{"formula": "tetragonal rutile tin(IV) oxide", "case": "Hg on the Sn site, total magnetic moment 1 μB for q = -1 and 0 μB for q = -2", "xc": "DFT-r2SCAN", "remark": "such values missed their lab check", "lattice relaxation energy in charge state -1, starting from the relaxed structure of charge state -2 [eV]": 0.65, "dimensionless Huang–Rhys coupling constant S for the defect relaxing in charge state -1 from its charge -2 geometry": 13, "effective phonon frequency ħΩ for charge state -1 in the -1/-2 configuration coordinate diagram [meV]": 40, "lattice relaxation energy in charge state -2, starting from the relaxed structure of charge state -1 [eV]": 0.71, "dimensionless Huang–Rhys coupling constant S for the defect relaxing in charge state -2 from its charge -1 geometry": 14, "effective phonon frequency ħΩ for charge state -2 in the -1/-2 configuration coordinate diagram [meV]": 42}
{"formula": "diamond cubic Si", "sg": "Fd-3m", "case": "Bi on Si's site next to C on Si's site, net spin 0 μB at charge +1 and 1 μB at charge 0", "xc": "HISS", "remark": "from an extrapolated curve; such values missed their lab check", "lattice relaxation energy in charge state 0, starting from the relaxed structure of charge state +1 [eV]": 0.29, "dimensionless Huang–Rhys coupling constant S for the defect relaxing in charge state 0 from its charge +1 geometry": 12}